Computed values

## B/P co-doped amorphous silica (3 B and 2 P per 14 Si, Si28B6P4O75 supercell), reaction B-O + H2O → B-OH + H-O of one molecule with one B-O bond, reacted state of one typical bond of 1.38 Å, first shell of 3 O around the attacked B and 1 B + 1 P around the departing O, whose bond angle is 142°
r²SCAN+rVV10 results
remark: the glass is a bond-switching model
distance from the attacked B to the leaving O: 2.84 Å
distance from the attacked B to the molecule's O: 1.37 Å
distance from the molecule's O to the transferred H: 3.94 Å
distance from the leaving O to the transferred H: 0.98 Å